Calculated properties

Compound	System	Method	Remark	Vacancy formation energy E_f (O2 reference at 0 K, no correction) [eV]	Excess Bader electron count due to the defect, summed over the bottom electrode's own atoms	Excess Bader electron count due to the defect, summed over the top electrode's own atoms
Pca2_1 Hf0.5Zr0.5O2(111) ferroelectric capacitor with Rh(111) electrodes under short-circuit boundary conditions	6 cation planes thick, ordered alloy, fcc Rh strained to fit the film, abrupt single-domain model, polarization counted from cubic fluorite, polarized from bottom to top, with one O vacancy just above cation plane 4 from the bottom (by its place in the cubic fluorite), on a site that is fourfold in the bulk, one per 45 Å², neutral cell	r2SCAN+rVV10	not checked against measurements	6.48	0.05	0.12